With DFT (PBEsol), we obtain for anti-Ruddlesden–Popper Ca4Bi2O (sheared by +4.5% between the [001] and [110] axes) a lowest optical phonon at the zone centre (negative if imaginary) of 59.47 cm⁻¹. Calculations on monoclinic Sr2Sn2AsP (Pm, no. 6) with BLYP (remark: doubtful: it includes the strain energy of another functional's geometry) yield an energy of mixing from SrSnAs and SrSnP in the Cmcm structure of 16.82 meV/atom. Calculations on hexagonal W3Te4 (P63/m, no. 176) with DFT (r2SCAN) yield a lowest optical phonon at the zone centre (negative if imaginary) of 47.37 cm⁻¹. Calculations on orthorhombic Ti4PdAu (Cmmm, no. 65) with DFT (PBEsol) yield a lowest optical phonon at the zone centre (negative if imaginary) of -35.29 cm⁻¹. Calculations on CsKPbF6 (P3m1) with DFT (PBEsol) yield a lowest optical phonon at the zone centre (negative if imaginary) of -37.71 cm⁻¹, a mean electronic relative permittivity of 2.395, a long-wavelength refractive index (mean over directions) of 1.548 and a birefringence (extraordinary less ordinary index) of -0.023. Calculations on cubic Mg2GeSe4 (Fd-3m, no. 227) (at 3 GPa) with PBE0 yield a calculated smallest direct gap of 0.980 eV. When Mg2GeSe4 (orthorhombic, Pnma) at ambient pressure is measured, the band gap is 2.02 eV (single crystal). With r²SCAN+rVV10, we obtain for monoclinic ordered In0.5Al0.5O (Cm, no. 8) (remark: without LO-TO splitting) a highest zone-center phonon of 881 cm⁻¹. Calculations on L10 AuCu (P4/mmm, no. 123) (uniaxially strained by +2% along [100]) with PET-OMAD-S (machine-learned potential) yield a lowest optical phonon at the zone centre (negative if imaginary) of 146.4 cm⁻¹.